Task: estimate the r2SCAN+rVV10 result for trigonal NbWS2Te2 in P3m1.
Answer: density of states at the Fermi level 0.794 states/eV per atom

Task: estimate the PW91 result for tetragonal FePbO2 in P4/mmm.
Answer: density of states at the Fermi level 1.222 states/eV per atom, mean Fermi velocity 1.464 10⁵ m/s, spin polarisation near the Fermi level -88.65 % and largest spin moment on one atom 3.440 μB

Q: What does DFT-PBE give for orthorhombic AlGaNP in Pmm2 (uniaxial strain ε = +0.5% along [100])?
A: The density of states at the Fermi level is 0.022 states/eV per atom, the energy relative to the unstrained cell is 0.203 meV/atom and the uniaxial stress, positive in tension is 0.927 GPa.

Task: estimate the PBE+SOC result for cubic NbTa3C4 in Pm-3m (+2.4% (001) biaxial strain).
Answer: density of states at the Fermi level 0.352 states/eV per atom

Q: What does DFT-r2SCAN give for cubic RuTiBa2O6 in Fm-3m?
A: The density of states at the Fermi level is 0.224 states/eV per atom, the spin polarisation near the Fermi level is -100 % and the largest spin moment on one atom is 1.137 μB.

Task: estimate the r2SCAN+rVV10 result for trigonal Sn2Sb2O5 in P-3m1 (same cell size and shape as Ge2Sb2O5).
Answer: density of states at the Fermi level 0.120 states/eV per atom

Task: estimate the LAK result for cubic perovskite potassium bismuthate (pressure: 2 GPa).
Answer: density of states at the Fermi level 0.366 states/eV per atom

Q: What does DFT-r2SCAN give for bcc wolfram?
A: The density of states at the Fermi level is 0.373 states/eV per atom and the mean Fermi velocity is 8.657 10⁵ m/s.

Task: estimate the DFT-PBEsol result for rock-salt ScSb in Fm-3m.
Answer: density of states at the Fermi level 0.176 states/eV per atom, mean Fermi velocity 6.872 10⁵ m/s, shear modulus (Hill average) 37.90 GPa, Young's modulus (Hill average) 96.83 GPa, elastic constant C11 170.6 GPa and elastic constant C12 23.44 GPa

Task: estimate the DFT-PBEsol result for tetragonal V5CN4 in I4/m.
Answer: density of states at the Fermi level 0.764 states/eV per atom

Q: What does RPBE give for tetragonal Zr3HfN4 in P4/mmm?
A: The density of states at the Fermi level is 0.306 states/eV per atom.

Task: estimate the DFT (LDA) result for monoclinic AuSbS2 in C2/m (pressure: 0.5 GPa).
Answer: density of states at the Fermi level 0.233 states/eV per atom and mean Fermi velocity 8.299 10⁵ m/s

Task: estimate the DFT-PBEsol result for rock-salt copper monoxide.
Answer: density of states at the Fermi level 0.705 states/eV per atom and mean Fermi velocity 4.794 10⁵ m/s

Task: estimate the revPBE result for tetragonal Hg2AgN in P4/mmm.
Answer: density of states at the Fermi level 0.364 states/eV per atom and mean Fermi velocity 6.667 10⁵ m/s

Q: What does DFT-PBE give for Bi2O2Te in I4/mmm?
A: The density of states at the Fermi level is 0.048 states/eV per atom.

Task: estimate the DFT-r2SCAN result for cubic elemental manganese in Im-3m.
Answer: density of states at the Fermi level 1.853 states/eV per atom and mean Fermi velocity 3.736 10⁵ m/s

Q: What does revPBE give for β-titanium?
A: The density of states at the Fermi level is 2.292 states/eV per atom and the mean Fermi velocity is 2.875 10⁵ m/s.

Q: What does DFT-PBE give for orthorhombic Al2AuTi3Hf3 in Amm2?
A: The density of states at the Fermi level is 0.895 states/eV per atom.

Q: What does DFT-r2SCAN give for tetragonal titanium nickelide in P4/nmm (+3% (001) biaxial strain)?
A: The density of states at the Fermi level is 1.410 states/eV per atom and the mean Fermi velocity is 1.985 10⁵ m/s.

Q: What does PW91 give for rock-salt ZrN in Fm-3m (+3% uniaxial strain along [001], other dimensions held)?
A: The density of states at the Fermi level is 0.353 states/eV per atom, the mean Fermi velocity is 9.690 10⁵ m/s, the energy relative to the unstrained cell is 15.91 meV/atom and the uniaxial stress, positive in tension is 13.42 GPa.

Task: estimate the DFT (LDA) result for SnPb3 in P3m1 (at 0.5 GPa) (remark: doubtful).
Answer: density of states at the Fermi level 0.222 states/eV per atom

Task: estimate the SCAN result for cubic NbSrO3 (-1.2% (001) biaxial strain) (remark: doubtful: the k-mesh, or the interpolation on it, may be too coarse).
Answer: density of states at the Fermi level 0.247 states/eV per atom

Task: estimate the LAK result for RuNiAl2 in P4/mmm (+3.6% uniaxial strain along [001]).
Answer: density of states at the Fermi level 0.346 states/eV per atom and mean Fermi velocity 5.244 10⁵ m/s

Task: estimate the RPBE result for orthorhombic WNb in Cmmm.
Answer: density of states at the Fermi level 0.659 states/eV per atom and mean Fermi velocity 7.191 10⁵ m/s

Q: What does DFT-r2SCAN give for hexagonal GaAu2Gd2P in P-6m2 (pressure: 8 GPa)?
A: The density of states at the Fermi level is 0.508 states/eV per atom, the spin polarisation near the Fermi level is 38.20 % and the largest spin moment on one atom is 7.100 μB.

Task: estimate the DFT-PBE result for ReTe2 in R3m (at 1.5 GPa).
Answer: density of states at the Fermi level 0.886 states/eV per atom and mean Fermi velocity 2.246 10⁵ m/s

Q: What does PW91 give for fcc copper (uniaxial strain ε = +3% along [111])?
A: The density of states at the Fermi level is 0.296 states/eV per atom, the mean Fermi velocity is 11.21 10⁵ m/s, the energy relative to the unstrained cell is 6.093 meV/atom and the uniaxial stress, positive in tension is 5.718 GPa.

Q: What does WC give for orthorhombic CuNiV in Imm2?
A: The density of states at the Fermi level is 0.683 states/eV per atom and the mean Fermi velocity is 3.539 10⁵ m/s.

Task: estimate the DFT-PBEsol result for orthorhombic MoWN2 in Pmm2 (+4.5% (010) biaxial strain).
Answer: density of states at the Fermi level 0.572 states/eV per atom and mean Fermi velocity 4.827 10⁵ m/s

Task: estimate the DFT-PBEsol result for orthorhombic NiPtGeSi in Pmn21.
Answer: density of states at the Fermi level 0.287 states/eV per atom

Task: estimate the DFT-PBE result for monoclinic Cd4Pt3 in C2/m (-0.5% (001) biaxial strain).
Answer: density of states at the Fermi level 0.416 states/eV per atom, energy relative to the unstrained cell 0.238 meV/atom and mean in-plane stress, positive in tension -0.383 GPa

Q: What does DFT (LDA) give for MnCoPtNi in Pmmm?
A: The density of states at the Fermi level is 1.066 states/eV per atom, the mean Fermi velocity is 2.773 10⁵ m/s, the spin polarisation near the Fermi level is 40.44 % and the largest spin moment on one atom is 2.595 μB.